[HSE] Na₂LiRhH₆ in P-3m1, neutral lithium vacancy (V_{Li}), 60-atom cell: theoretical widest gap in the density of states around EF = 3.812 eV, theoretical HOMO-LUMO energy gap ΔEHL = 0.000 eV
[r²SCAN] AuCu₃ in I4/mmm, (1 0 0) facet, 5.6 Å film: E_vac − EF = 4.72 eV
[WC] CoCu₄Al₅ in C2/m (remark: doubtful: it includes the strain energy of another functional's geometry): ΔHf = -0.28 eV atom⁻¹
[GGA-PBEsol] RuGaF₆ in R-3, neutral copper interstitial (Cuᵢ), 32-atom cell: theoretical widest gap in the density of states around EF = 1.012 eV, theoretical HOMO-LUMO energy gap ΔEHL = 0.000 eV
[GGA-PBEsol] chalcopyrite magnesium silicon arsenide, niobium dopant on a magnesium site (Nb_{Mg}), 1 in 16: substitutional energy = 2.94 eV
[HISS] CoCrFeO₄ in Imma, neutral native oxygen interstitial (Oᵢ), 28-atom cell (remark: not the ground state): cell spin magnetic moment = 44 Bohr magnetons, maximum local spin moment = 4.105 Bohr magnetons
[SevenNet-0 (machine-learned potential)] LaCuIrGe₂ in I-4m2: ΔHf = -0.65 eV atom⁻¹
[r²SCAN+D3(BJ)+SOC] TaNb₂Si₂ in P4/mbm, neutral niobium vacancy (V_{Nb}), 30-atom cell: mean density of states in a window of roughly ±0.4 eV centred on EF = 0.395 states/eV per atom
[GGA-PBEsol] NbCrMo in Imma: ΔHf = 0.06 eV atom⁻¹
[HSE] SrLiCuO₂ in P-4m2: mean atomic volume = 14.3 A^3/atom
[HSE] Mg₅In₂Ga in I4/mmm, (1 0 0) facet, 4.5 Å film: mean density of states in a window of roughly ±0.2 eV centred on EF = 0.370 states/eV per atom
[MACE-MPA-0 (machine-learned potential)] La₂RhSi₃ in P6/mmm, gallium dopant on a silicon site (Ga_{Si}), 1 in 12: substitutional energy = 0.46 eV
[vdW-DF2] hexagonal magnesium boronitride, arsenic dopant on a magnesium site (As_{Mg}) (4-fold site), 1 in 18 (remark: doubtful: it includes the strain energy of another functional's geometry): substitutional energy = 5.34 eV
[HSE] cubic double perovskite strontium aluminum tantalate: theoretical widest gap in the density of states around EF = 5.144 eV, theoretical HOMO-LUMO energy gap ΔEHL = 5.144 eV
[r²SCAN] LaYSc₂O₆ in Pmn2₁: theoretical widest gap in the density of states around EF = 4.742 eV, theoretical HOMO-LUMO energy gap ΔEHL = 4.742 eV
[vdW-DF-C09] tetragonal platinous sulfide, nitrogen dopant on a sulfur site (N_{S}), under +1.5% of biaxial strain in the (001) plane, 1 in 16 (remark: doubtful: it includes the strain energy of another functional's geometry): substitutional energy = 2.71 eV